Simulation summary

According to SevenNet-0 (machine-learned potential), TiPdGe in P-6m2, No. 187 has a shear modulus (VRH average) of 36.84 GPa, a Hill-averaged Young's modulus of 101.3 GPa, a ΔE relative to Pnma of 54.68 meV atom⁻¹, a VRH Poisson's ratio of 0.375, a polycrystalline longitudinal elastic wave velocity v$_l$ of 4.737 km s⁻¹ and an isotropic aggregate V$_S$ of 2.119 km s⁻¹. According to rVV10, C$_4$H$_5$PO$_4$S in P-1, No. 2 has a shear modulus (VRH average) of 5.18 GPa, a Hill-averaged Young's modulus of 13.52 GPa and a VRH Poisson's ratio of 0.304. According to PET-MAD-S 1.6 (machine-learned potential), InSbTe2 in C2/m has a shear modulus (VRH average) of 8.35 GPa, a Hill-averaged Young's modulus of 22.41 GPa, a VRH Poisson's ratio of 0.342, a polycrystalline longitudinal elastic wave velocity v$_l$ of 2.525 km s⁻¹, an isotropic aggregate V$_S$ of 1.237 km s⁻¹ and an elastic-constant Debye temperature T$_D$ of 123.7 K. At the MACE-MPA-0 (machine-learned potential) level, Ti$_2$Rh$_2$In in P4/mbm, No. 127 shows a shear modulus (VRH average) of 57.26 GPa, a Hill-averaged Young's modulus of 152.0 GPa, an elastic stiffness c11 of 219.1 GPa, an elastic stiffness c12 of 124.2 GPa, an elastic stiffness c13 of 95.61 GPa and an elastic stiffness c33 of 252.7 GPa.